DFT results

compound  case  functional  remark  result
Ru (0001), bare  reaction HfCl4 → HfCl3* + Cl* at a full inhibitor layer of hexafluoroacetylacetone (enol) (bound by Hhfac → C5HO2F6* + ½ H2; 2.5 per nm²), 1.57 nm² surface unit cell, gas-phase pressure of 10 Pa  transition-state theory on rev-vdW-DF2//r²SCAN+rVV10  not checked against measurements; from a constrained structure, not a true saddle; the inhibitors move aside, over an unknown barrier; the product can fall back, so it assumes a further step that takes 1 s; the top may be a constrained point on the way into the layer; with estimated vibrations  log10 of the net rate per site in s⁻¹, ignoring competing reactions (150 °C) -10.7; log10 of the net rate per site in s⁻¹, ignoring competing reactions (250 °C) -11.2; log10 of the net rate per site in s⁻¹, ignoring competing reactions (350 °C) -11.5
amorphous HfO2 with 6.7 OH per nm²  reaction Hf(NMe2)4 → HfC8H24N4(H)* (in which the surface's O-H bond parts, with what it took from the surface in brackets; Hf(NMe2)4 = tetrakis(dimethylamido)hafnium) at a full inhibitor layer of ethanethiol (bound by EtSH + OH* → C2H5S* + H2O; 3.3 per nm²), less one molecule per cell,, 1.19 nm² cell, gas at 10 Pa  transition-state theory on r²SCAN+rVV10  not checked against measurements; one patch of a glass that a learned potential made; the product can fall back, so it assumes a further step that takes 1 s; with estimated vibrations  log10 of the net rate per site in s⁻¹, ignoring competing reactions (150 °C) 0.1; log10 of the net rate per site in s⁻¹, ignoring competing reactions (250 °C) -3.9; log10 of the net rate per site in s⁻¹, ignoring competing reactions (350 °C) -6.6
W (110), bare  reaction [C4H9N]H* + HfCl4 → [C4H9N]HfCl3* + HCl at a full inhibitor layer of butylamine (bound by BuNH2 → C4H10N* + ½ H2; 6.1 per nm²), less one molecule per cell,, 1.48 nm² surface unit cell, gas-phase pressure of 10 Pa  transition-state theory on optB88-vdW//r²SCAN+rVV10  not checked against measurements; from a constrained structure, not a true saddle; the separated products may be too high; the top may be a constrained point on the way into the layer; with estimated vibrations  log10 of the net rate per site in s⁻¹, ignoring competing reactions (150 °C) -24.0; log10 of the net rate per site in s⁻¹, ignoring competing reactions (250 °C) -19.7; log10 of the net rate per site in s⁻¹, ignoring competing reactions (350 °C) -16.7
non-crystalline Si3N4 with areal densities of 4.3 F and 4.3 NH per square nanometre  reaction SiMe3(NMe2) → SiMe3* + NMe2* (opening one of the surface's Si-N bonds; SiMe3(NMe2) = (dimethylamino)trimethylsilane), 1.16 nm² surface unit cell, gas-phase pressure of 10 Pa  transition-state theory on rev-vdW-DF2//r²SCAN+rVV10  this method missed its lab check on sticking probabilities; its edge-sharing tetrahedra may be unusually reactive; one patch of a glass that a learned potential made; the product can fall back, so it assumes a further step that takes 1 s; the saddle covers only part of the step; the slab has a lower form; with estimated vibrations  log10 of the net rate per site in s⁻¹, ignoring competing reactions (150 °C) -9.0; log10 of the net rate per site in s⁻¹, ignoring competing reactions (250 °C) -10.4; log10 of the net rate per site in s⁻¹, ignoring competing reactions (350 °C) -11.4; log10 of the net rate per site in s⁻¹, ignoring competing reactions (450 °C) -12.0
a-SiO2 with a surface OH coverage of 4.1 per nm²  reaction O-H* + Mo(NMe2)4 → O-Mo(NMe2)3* + HNMe2 (Mo(NMe2)4 = tetrakis(dimethylamido)molybdenum) at a full inhibitor layer of acetic acid (bound by AcOH + OH* → C2H3O2* + H2O; 3.4 per nm²), less one molecule per cell,, 1.45 nm² surface unit cell, gas-phase pressure of 10 Pa  transition-state theory on rev-vdW-DF2//r²SCAN+rVV10  not checked against measurements; from a constrained structure, not a true saddle; one patch of a glass that a learned potential made; the slab has a lower form; with estimated vibrations  log10 of the net rate per site in s⁻¹, ignoring competing reactions (150 °C) -0.2; log10 of the net rate per site in s⁻¹, ignoring competing reactions (250 °C) -1.1; log10 of the net rate per site in s⁻¹, ignoring competing reactions (350 °C) -1.7
bare TiN(100)  reaction RuO4 → RuO3* + O* at a full inhibitor layer of butanethiol (bound by BuSH → C4H9S* + ½ H2; 5.6 per nm²), 1.78 nm² cell, gas at 10 Pa  transition-state theory on r²SCAN+rVV10  not checked against measurements; a surface atom is drawn up, over an unknown barrier; from a constrained structure, not a true saddle; other bonds change too; the inhibitors move aside, over an unknown barrier; the reference layer relaxed to a lower form; the top may be a constrained point on the way into the layer; with estimated vibrations  log10 of the net rate per site in s⁻¹, ignoring competing reactions (150 °C) -9.5; log10 of the net rate per site in s⁻¹, ignoring competing reactions (250 °C) -7.5; log10 of the net rate per site in s⁻¹, ignoring competing reactions (350 °C) -6.2
a-Al2O3 with a surface OH coverage of 7.2 per nm²  reaction O-[C3H9Si]* + MoO2Cl2 → O-MoO2Cl* + [C3H9Si]Cl at a full inhibitor layer of (diethylamino)trimethylsilane (bound by SiMe3(NEt2) + H* → SiC3H9* + C4H11N; 2.7 per nm²), less one molecule per cell,, 1.11 nm² surface unit cell, gas-phase pressure of 10 Pa  transition-state theory on ωB97M-V//r²SCAN+rVV10  not checked against measurements; one patch of a glass that a learned potential made; the slab has a lower form; with estimated vibrations  log10 of the net rate per site in s⁻¹, ignoring competing reactions (250 °C) -4.3; log10 of the net rate per site in s⁻¹, ignoring competing reactions (400 °C) -3.7; log10 of the net rate per site in s⁻¹, ignoring competing reactions (550 °C) -3.3
a-TiO2 with a surface OH coverage of 4.1 per nm²  reaction O-[C3H9Si]* + HfCl4 → O-HfCl3* + [C3H9Si]Cl at a full inhibitor layer of (dimethylamino)trimethylsilane (bound by SiMe3(NMe2) + H* → SiC3H9* + C2H7N; 3.4 per nm²), less one molecule per cell,, 1.46 nm² surface unit cell, gas-phase pressure of 10 Pa  transition-state theory on optB88-vdW//r²SCAN+rVV10  not checked against measurements; one patch of a glass that a learned potential made; with estimated vibrations  log10 of the net rate per site in s⁻¹, ignoring competing reactions (150 °C) -6.3; log10 of the net rate per site in s⁻¹, ignoring competing reactions (250 °C) -2.6; log10 of the net rate per site in s⁻¹, ignoring competing reactions (350 °C) -1.4
hydroxylated monoclinic ZrO2(-111) facet bearing 4.5 bridging OH groups per square nanometer  reaction C4H9S* + H2O → BuSH + OH* at a full inhibitor layer of butanethiol (bound by BuSH + OH* → C4H9S* + H2O; 3.0 per nm²), 1.33 nm² surface unit cell, gas-phase pressure of 10 Pa  transition-state theory on ωB97M-V//r²SCAN+rVV10  r2SCAN+rVV10 missed its lab check on layers' densities and losses; the loss may only thin the layer  log10 of the net rate per site in s⁻¹, ignoring competing reactions (150 °C) 0.0; log10 of the net rate per site in s⁻¹, ignoring competing reactions (250 °C) 1.1; log10 of the net rate per site in s⁻¹, ignoring competing reactions (350 °C) 1.8; log10 of the net rate per site in s⁻¹, ignoring competing reactions (450 °C) 2.0
Cu (111), bare  reaction Hf(NMe2)4 → C8H23HfN4* + H* (by C-H scission; Hf(NMe2)4 = tetrakis(dimethylamido)hafnium) at a full inhibitor layer of CF3COOH (bound by CF3COOH → C2O2F3* + ½ H2; 6.1 per nm²), 1.48 nm² surface unit cell, gas-phase pressure of 10 Pa  transition-state theory on r²SCAN+rVV10  not checked against measurements; a higher saddle may lie on the way; a product has no bond to the surface, and might desorb; a surface atom is drawn up, over an unknown barrier; an unconfirmed saddle; the adsorbed precursor is ionized, so this holds only at about one per cell; the inhibitors move aside, over an unknown barrier; with estimated vibrations  log10 of the net rate per site in s⁻¹, ignoring competing reactions (150 °C) -33.0; log10 of the net rate per site in s⁻¹, ignoring competing reactions (250 °C) -27.7; log10 of the net rate per site in s⁻¹, ignoring competing reactions (350 °C) -24.1
Mo (110), bare  reaction Ru(dmbd)(CO)3 → Ru(CO)3* + dmbd* (Ru(dmbd)(CO)3 = tricarbonyl(2,3-dimethylbutadiene)ruthenium), 1.12 nm² surface unit cell, gas-phase pressure of 10 Pa  transition-state theory on r²SCAN+rVV10  this method missed its lab check on sticking probabilities; from a constrained structure, not a true saddle; with estimated vibrations  log10 of the net rate per site in s⁻¹, ignoring competing reactions (150 °C) 2.1; log10 of the net rate per site in s⁻¹, ignoring competing reactions (250 °C) 3.9; log10 of the net rate per site in s⁻¹, ignoring competing reactions (350 °C) 4.0; log10 of the net rate per site in s⁻¹, ignoring competing reactions (450 °C) 3.9